Calculated properties

| Compound | Space group | System | Method | E (small strain) [GPa] |
|---|---|---|---|---|
| Si | Fd3̄m | under [111] uniaxial tensile stress | r2SCAN meta-GGA | 193 |
| Ir | Fm3̄m | under [221] uniaxial tensile stress | r2SCAN meta-GGA | 644 |
| Ta | Im3̄m | under [211] uniaxial tensile stress | r2SCAN meta-GGA | 179 |
| RuSi | Pm3̄m | under [111] uniaxial tensile stress | r2SCAN meta-GGA | 207 |